DFT results

tetragonal SmMn2Si2 (I4/mmm, no. 139) | DFT-PBEsol | magnetic moment 1.78 μB per atom
ferroelectric LiTaO3 (R3c, no. 161), (0001) plane strained biaxially by -0.5% | DFT-PBE (remark: doubtful) | hole mass (harmonic mean over directions) 1.865 m_e
rhombohedral KLaNBr (R3m, no. 160), biaxially strained by +1.6% in the (11-20) plane, cell otherwise fixed | AM05 | energy relative to the unstrained cell 3.747 meV/atom | mean in-plane stress, positive in tension 1.421 GPa
MgZn4O5 (I-4) | DFT-PBEsol | electron effective mass 0.19 electron masses
In2TeSe (P-6m2), +3% biaxial strain in the (0001) plane | r2SCAN+D3(BJ) | strain normal to the (0001) plane -2.375 %
rhombohedral Al4C2Sn (R3m, no. 160) | PET-MAD-S 1.6 (machine-learned potential) (remark: without LO-TO splitting) | highest zone-center phonon 820 cm⁻¹
hexagonal ordered Ta0.5Nb0.5P (P-6m2, no. 187) | DFT-r2SCAN | lattice constant a 3.325 Å | lattice constant c 6.642 Å | density 8.767 g/cm³ | mean distance to the nearest neighbour 2.537 Å | shortest distance from P to its first shell of neighbours 2.536 Å | longest distance from P to its first shell of neighbours 2.541 Å
cubic BaCaNb2O6 (Fm-3m, no. 225) | MACE-MPA-0 (machine-learned potential) | shear modulus (Hill average) 68.74 GPa | Young's modulus (Hill average) 181.7 GPa | elastic constant C11 325.9 GPa | elastic constant C12 91.73 GPa | elastic constant C44 47.39 GPa | Poisson's ratio (Hill average) 0.322
LaInO3 (Pm-3m) | DFT-PBE (remark: doubtful: it includes the strain energy of another functional's geometry) | formation energy -2.17 eV per atom
rhombohedral Al2InGaO6 (R3, no. 146) | HSEsol | theoretical band gap 4.88 eV
tetragonal K2TaVO6 (P4/mmm, no. 123) | MACE-MPA-0 (machine-learned potential) | bulk modulus 175 GPa
monoclinic Ga5InP4As2 (Cm, no. 8) | PET-OMat-S (machine-learned potential) | elastic Debye temperature 352.4 K
hexagonal ScBN2 (P-6m2, no. 187) | rVV10 | density of states within about 0.2 eV of the Fermi level 0.418 states/eV per atom | mean Fermi velocity 1.839 10⁵ m/s
monoclinic InCu7O4 (P2/m, no. 10) | TPSS (remark: doubtful: it includes the strain energy of another functional's geometry) | formation energy -0.33 eV per atom
InGeSbTe4 (I-4m2) | DFT-r2SCAN | volume 31.2 Å³ per atom
monoclinic BiAlO3 (C2/m, no. 12) | MACE-MPA-0 (machine-learned potential) | volume 13.1 Å³ per atom